GFN1-xTB (tight binding) run on CuPt-ordered InGaP2, under biaxial strain of -2.4% in the (10-10) plane finished: strain energy per atom = 11.61 meV/atom, average in-plane normal stress (+ tensile, − compressive) = -3.276 GPa
PET-OMat-S (machine-learned potential) run on Hf5C2N3 (I4/mmm) finished: V/N = 12.0 Å³ per atom
r2SCAN run on ZnMn2S4 (Fd-3m) finished: magnetic moment per atom = 1.07 μB per atom
PBE+U run on Eu3Au7B2 (P63/mmc) finished: largest local spin magnetic moment μ_spin = 6.760 μ_B
PBEsol run on C2Si3 (Cm), -2.4% uniaxial deformation along [100] finished: longest C–neighbour distance in the first coordination sphere = 1.930 Å, mean transverse strain ε_trans = 0.662 %
PBEsol run on NbW2S5Se, sheet, +3% uniaxial strain along a shortest lattice vector, other dimensions held (remark: doubtful) finished: WF = 5.84 eV
r2SCAN run on Ta4WTi2C7 (Cm), under biaxial strain of -0.8% in the (001) plane finished: strain energy per atom = 3.013 meV/atom, average in-plane normal stress (+ tensile, − compressive) = -5.466 GPa
PBE run on TiV2NbO8 (C2/m), +0.8% biaxial strain in the (010) plane finished: unit cell dimension a = 9.422 Å, unit cell dimension b = 5.896 Å, c-axis length = 4.711 Å, density ρ = 4.703 g cm⁻³, average distance from each atom to its closest neighbor = 1.964 Å, d_min(O–first shell) = 1.956 Å
PBEsol run on MgCd2ZnO4 (Pm), under biaxial strain of -1.6% in the (100) plane finished: harmonic mean of the directional hole effective masses = 0.354 m₀, strain energy per atom = 2.823 meV/atom, average in-plane normal stress (+ tensile, − compressive) = -2.022 GPa
PBEsol run on monoclinic HfO2 (P21/c), under biaxial strain of -0.5% in the (100) plane (remark: doubtful) finished: harmonic mean of the directional hole effective masses = 2.442 m₀
PBEsol run on HfTiV2O8 (Cmm2), under biaxial strain of +1% in the (010) plane finished: V/N = 10.7 Å³ per atom
r2SCAN run on NbIr3 (Pm-3m) finished: density of states within about 0.2 eV of the Fermi energy = 0.341 states/eV per atom, mean Fermi speed = 6.650 10⁵ m/s
PBE run on Cu2ClI (Pmc21) finished: unit cell dimension a = 4.118 Å, unit cell dimension b = 6.990 Å, c-axis length = 6.720 Å, density ρ = 4.969 g cm⁻³, average distance from each atom to its closest neighbor = 2.439 Å
PBE run on Sc4GeO8 (C2/m) finished: computed minimum direct energy gap = 3.462 eV
HSE06@PBE run on Zr3Ge3N8 (R3) finished: computed minimum direct energy gap = 2.370 eV
GFN1-xTB (tight binding) run on InAlPAs (Pmm2) finished: V/N = 24.3 Å³ per atom